Simulation summary

Formula	Case	Method	Result
O adatom on the mixed Ni/Si-terminated NiSi(010) surface	b < a < c setting, O coverage 1.7 nm⁻², lowest-energy site	rev-vdW-DF2	signed vertical distance of O above the clean slab's top atoms 1.04 Å; nearest O–Si separation 1.72 Å; Bader charge of the oxygen atom -1.53 e
surface-bound O atom on the Sc-terminated ScSi(010) slab	axes c < a < b, 1.7 O atoms/nm², most stable site	rev-vdW-DF2	signed vertical distance of O above the clean slab's top atoms 1.56 Å; nearest O–Sc separation 1.94 Å; Bader charge of the oxygen atom -1.20 e